Simulation summary

Crystal  Symmetry  Theory  Result
trigonal sulphur  P3221, trigonal  evGW0@r2SCAN  calculated minimum direct band gap 4.406 eV
monoclinic RhVCoSe4  Cm, monoclinic  r²SCAN  calculated band-gap energy 0.0 eV